| crystal | system | method | remark | result |
|---|---|---|---|---|
| C_O with added H near the a-Al2O3/a-InGaZnO4 interface | distance from interface 1 into the amorphous InGaZnO4: 6.9 Å | TASK | one site in one model; one charge is only metastable; the glass itself may hold the carrier; the passivant doesn't stay bonded at the defect; includes a wider rearrangement of the stack; an unsure charge correction; its depth differs with its charge; the same calculation in HSE06 missed its lab check | thermodynamic transition level ε(+7/+5) relative to the valence band maximum of amorphous InGaZnO4 2.72 eV |
| an O vacancy with added 2 F near the interface of amorphous SiO2 on amorphous InGaZnO4 | 0.3 Å into the amorphous SiO2 from interface 1 | TASK | one site in one model; one charge is only metastable; its depth differs with its charge; the same calculation in HSE06 missed its lab check | thermodynamic transition level ε(+1/0) relative to the valence band maximum of amorphous InGaZnO4 -0.45 eV |